Calculated properties

HSE06 gives a V_As–H complex near the interface of Al2O3 with Ga-terminated GaAs(001) (1.7 Å into GaAs from interface 1 (cation-terminated top (001) face of GaAs, in contact with Al2O3)) (remark: one site in one model; this method missed its lab check) an isotropic Ga-69 hyperfine coupling constant of the atom with the largest spin density, charge state -1 of 2262.0 MHz.
DD-PBE0 gives Cl on O's site in amorphous Ga-Zn oxide (Ga:Zn = 1:5) (remark: a learned potential made the glass; not checked against measurements) a standard deviation over sites of the Fermi level, counted upwards from the conduction band minimum, at which the ion takes two electrons and parts into a neutral O vacancy and a distant ion (charge +1) of 0.34 eV.
HSE06 on r²SCAN geometries gives an In atom (bonded to 6 O; 3.75 Å from the defect) at an O vacancy (charge +2; the missing O was bonded to 3 In and 1 Zn; nearest metals In at 2.0 Å, Zn at 2.2 Å, In at 2.2 Å, In at 2.9 Å and Zn at 3.1 Å) in amorphous phase of In-Ga-Zn-O with 10:1:1 cation stoichiometry (remark: such values missed their lab check, which had only other elements; a learned potential made the glass; includes a lasting rearrangement of the glass) a ¹¹⁵In quadrupole coupling C_Q (eQV_zz/h) of -447 MHz.
HSE06 predicts that N on O's site next to a vacancy of Sc in cubic Sc2O3 [Ia-3] (in its lowest form at each charge) (remark: the supercell may bias an open shell's anisotropy; not checked against measurements) has an ε(+2/+1) − E_VBM at ΔV/V = -1.5% (hydrostatic) of 2.227 eV, an ε(+2/+1) − E_VBM at ΔV/V = +1.5% (hydrostatic) of 2.343 eV, a charge transition level ε(+2/+1) relative to the VBM at -2% biaxial strain in the (001) plane, most favorable defect orientation of 2.074 eV, a charge transition level ε(+2/+1) relative to the VBM at +2% biaxial strain in the (001) plane, most favorable defect orientation of 2.269 eV, an ε(+2/+1) − E_VBM for the lowest-energy orientation under [110] uniaxial stress at -1% strain of 2.237 eV and an ε(+2/+1) − E_VBM for the lowest-energy orientation under [110] uniaxial stress at +1% strain of 2.293 eV.
transition-state theory on rev-vdW-DF2//r²SCAN+rVV10 gives the etch step (*O)3SiF + HF(g) → (*O)2SiF2 + *OH (HF breaking the Si-O back bond; biaxially strained by -2%) on single-silanol-terminated (101) surface of α-cristobalite SiO2 with a hydroxyl density of 4.9 nm⁻² (simulation cell of 1.57 nm²) (remark: r2SCAN+rVV10 missed its lab check on barriers; a lower path may exist) a log base 10 of the number of barrier crossings per second per open site from the gas at 250 °C and 1 Torr of -6.6, a log base 10 of the number of barrier crossings per second per open site from the gas at 600 °C and 1 Torr of -2.9, a log10(k/s⁻¹) for barrier crossing from the adsorbed state at 25 °C of -13.4, a log10(k/s⁻¹) for barrier crossing from the adsorbed state at 250 °C of -2.4 and a log10(k/s⁻¹) for barrier crossing from the adsorbed state at 600 °C of 3.5.
r²SCAN on HSE06 geometries predicts that Be incorporated on the Si sublattice (Be(Si)) in 4H-silicon carbide [P6_3mc, #186] (4H polytype, charge 0, spin 1, on the hexagonal site of Si, about Cs symmetry, nucleus: C with 1 Be at 1.85 Å and 3 Si at 1.86 to 1.88 Å, 3.14 Å from the atom with the most spin) has a net spin within the atom's Voronoi cell of 0.192 electrons.
rev-vdW-DF2 gives a layer of atomic F on the Si-terminated tetragonal WSi2(112) surface (4.8 F atoms per nm²) (remark: this method missed its lab check on pure metals) an average adsorption energy per F atom relative to HF(g) − ½ H2(g), negative if exothermic of -1.71 eV.
PBEsol gives randomly placed Mg atoms on Mo sites in Mo [Im-3m] (3.0 per 100 lattice sites) a d_min(Mg–Mg) of 2.70 Å, a minimum Mg–Mo nearest-neighbor distance of 2.73 Å and a d_min(Mo–Mo) of 2.60 Å.
r2SCAN predicts that an O atom (bonded to 1 Ga and 3 Zn; 3.85 Å from the defect) at an O vacancy (charge +2; the missing O was bonded to 1 Ga and 3 Zn; nearest metals Zn at 2.1 Å, Ga at 2.3 Å, Zn at 2.5 Å, Zn at 2.7 Å and Zn at 2.9 Å) in amorphous Ga-Zn oxide (Ga:Zn = 1:2) (remark: not checked against measurements; a learned potential made the glass; includes a lasting rearrangement of the glass; without the cell's charged background, about 0.2 eV higher per unit of positive charge; with the core hole its sign may differ) has an initial-state O 1s core-level binding energy shift relative to the O average in the defect-free film of 0.37 eV and a change in the atom's initial-state O 1s binding energy on introducing the defect of -0.30 eV.
harmonic transition-state theory on RPBE//rev-vdW-DF2 predicts that the reaction Al(hfac)(CH3)2* → Al(hfac)(CH3)* + CH3* on Al/Cu-terminated θ-CuAl2(101) (hfac: hexafluoroacetylacetonate) (remark: the barrier may be far too high, as the top wasn't joined to the reactant; no saddle, as the path falls straight to the products; the reactant is unbound in this method, so this means little) has a log10 k_fwd (s⁻¹) at 200 °C of 3.2, a log10 k_fwd (s⁻¹) at 300 °C of 4.8 and a log10 k_fwd (s⁻¹) at 400 °C of 5.9.
r2SCAN gives a Zn atom (bonded to 4 O; 3.98 Å from the defect) (the higher in shift of 2 such) at an O vacancy holding one H (charge -1; as H on metal; the missing O was bonded to 1 Ga and 2 Zn; nearest metals Zn at 1.2 Å, Zn at 1.8 Å, Ga at 1.9 Å, Zn at 3.3 Å and Ga at 3.8 Å) in low-density amorphous InGaZnO4 (5.53 g/cm³) (remark: not checked against measurements; a learned potential made the glass; it may ionize in a larger cell; metals trap two of the electrons, and in HSE06 such forms are almost never as stable as charge +1; without the cell's charged background, about 0.2 eV higher per unit of positive charge; with the core hole its sign may differ) an initial-state Zn 1s core-level binding energy shift relative to the Zn average in the defect-free film of -0.15 eV and a change in the atom's initial-state Zn 1s binding energy on introducing the defect of -0.01 eV.
HSE06 on r²SCAN geometries predicts that Hf-substituted anatase TiO2 (I41/amd) ([Hf] = 1.8×10²¹ cm⁻³, 6.25% of Ti sites) (without spin-orbit coupling, periodic arrangement of neutral dopant atoms, undoped bulk r2SCAN cell dimensions) (remark: not checked against measurements) has an electron–dopant scattering potential (rms matrix element × cell volume) for states 0.66 Å⁻¹ apart and 0.12 eV from the band edge of 41 eV Å³.
r²SCAN+rVV10 predicts that the ligand transfer F* + AlCl2(CH3) → Cl* + AlFCl(CH3), which hands Cl to a top Sn atom (originally bonded to 6 F) on SnF4 surface with (001) orientation (surface area of 1.65 nm² per cell) has a new chlorine–tin bond length in the product of 2.27 Å.
r²SCAN ΔSCF on HSE06 geometries gives a Si atom (bonded to 4 N at 1.70 to 1.78 Å; 3.4 Å from the defect's centre; 3.2 Å into the amorphous Si3N4 from the interface at the N face (000-1) of GaN) at an N vacancy (charge +1; 4.0 Å into the amorphous Si3N4 from the interface at the N face (000-1) of GaN) in a stack of Si3N4 on the polar faces of GaN (remark: atoms' shifts narrowly missed their lab check; one small model of the interface; the frozen core made Si's shifts 12% too large in test molecules) a Si 2p core-level shift (CLS) referenced to the same atom in the defect-free cell of 1.01 eV.
optB88-vdW//rev-vdW-DF2 predicts that SiH3N(CH3)2/CoSi(100) (Co/Si termination, Cp precoverage 1.9 nm⁻²) (in-plane cell area 1.56 nm²) (remark: the same calculation in rev-vdW-DF2 missed its lab check on clean surfaces; it may split as it lands) has a chemisorption or physisorption energy (negative if bound) of -1.83 eV.
r²SCAN+rVV10 predicts that the band of the Si-H stretch of SiH bonded to three Si (one mode per cell) at the reacting site after the step O-H* + O-HfCl3* → (O)2HfCl2* + HCl (earlier: HfCl4 binds at O-H and loses Cl as HCl) on (OH + H)/Si(100)-(2×1) with one pair on every dimer and all pairs oriented alike along the row (in-plane cell area of 1.2 nm²) (remark: not checked against measurements; the product may have lower forms) has an integrated IR absorption intensity per cell, polarised along the surface normal of 12 km/mol.
r2SCAN gives an O atom (bonded to 1 Ga and 3 Zn at 1.91 to 2.05 Å) in amorphous In-Ga-Zn oxide (In:Ga:Zn = 5:1:6) (defect-free, quenched sample 7) (remark: such values missed their lab check; a learned potential made the glass) a C_Q(¹⁷O) of 2.57 MHz and a quadrupolar asymmetry parameter η_Q of 0.64.
rev-vdW-DF2 predicts that the reaction TaCl* → Ta* + Cl* on Al-terminated Al3Ta(110) precovered with 2.9 I per nm² (in-plane cell area 1.4 nm²) has a Ta-Cl separation at the saddle point for the dissociating bond of 3.52 Å, a ν_imag of the transition state (magnitude, slab frozen) of 74 cm^-1, a net QTAIM charge on the adsorbate in the transition state of -0.55 e and a zero-point energy correction to the forward activation energy of -0.01 eV.
r2SCAN predicts that a Zn atom (bonded to 5 O; 3.36 Å from the defect) at an O vacancy holding two H (charge 0; as two H on metals; the missing O was bonded to 3 In and 1 Zn; nearest metals In at 1.7 Å, Zn at 2.3 Å, In at 2.4 Å, In at 2.7 Å and In at 3.6 Å) in amorphous In-Zn-O with In:Zn = 1:3 (remark: such values missed their lab check; a learned potential made the glass) has a zinc-67 quadrupolar coupling C_Q of 23.9 MHz and a quadrupolar asymmetry parameter η_Q of 0.46.
r²SCAN molecular dynamics predicts that a lattice Ga atom given an initial recoil energy in gallium nitride [P6_3mc, #186] (wurtzite phase, recoil atom with 4 N bonds, 192-atom simulation cell, 0 K, recoil direction [0.78 0.11 -0.89 -1] at 52° to a bonded neighbour, trajectory missing the Ga atom 4.4 Å ahead by 1.1 Å, one trajectory, 29.7 eV recoil) has an E_kin of the PKA at 6.21 fs of 27.24 eV, an E_kin of the PKA at 8.72 fs of 25.51 eV, an E_kin of the PKA at 11.29 fs of 23.80 eV, an E_kin of the PKA at 18.11 fs of 19.80 eV, an E_kin of the PKA at 25.56 fs of 15.78 eV and an E_kin of the PKA at 39.34 fs of 9.75 eV.
DD-r²SCAN gives the complex formed by a Li interstitial defect and a substitutional Al impurity (Li(i)–Al(Ge)) in germanium-I (ground-state structure at each charge state q) a lowest eigenvalue of the elastic dipole tensor in charge state 0 (positive for lattice expansion) of 3.7 eV, a middle principal value of the elastic dipole tensor P_ij at q = 0 (positive = expands the crystal) of 3.7 eV and an elastic dipole tensor, max. principal value (q = 0, > 0 for expansion) of 5.2 eV.
HSE06 predicts that Mg on Ga's site next to Mg on Ga's site in zinc-blende GaP [F-43m] (charge -1, spin 1/2, about C2v symmetry, nucleus: P with 3 Ga at 2.33 to 2.35 Å and 1 Mg at 2.48 Å, 3.89 Å from the atom with the most spin, mean of 2 alike) (remark: probably depends on the cell's size; the isotropic part lacks core polarization) has a ³¹P A-tensor principal component of least magnitude of 7.73 MHz, an intermediate-magnitude principal value of the ³¹P hyperfine tensor of 9.09 MHz and a strongest principal phosphorus-31 hyperfine coupling of 120 MHz.
G0W0@ωB97X-D3(BJ)//ωB97X-D3(BJ) predicts that gaseous Rh(SiH3)(CO)3 (name: tricarbonyl(silyl)rhodium) (remark: not checked against measurements) has a binding energy of occupied level 13, counted from the highest, with levels of like energy grouped of 19.5 eV, a binding energy of occupied level 14, counted from the highest, with levels of like energy grouped of 19.8 eV and a binding energy of occupied level 15, counted from the highest, with levels of like energy grouped of 35.5 eV.
G0W0@ωB97X-D3(BJ)//ωB97X-D3(BJ) predicts that gaseous S(OH)2 (name: dihydroxosulfur) has a binding energy of occupied level 7, counted from the highest, with levels of like energy grouped of 19.0 eV.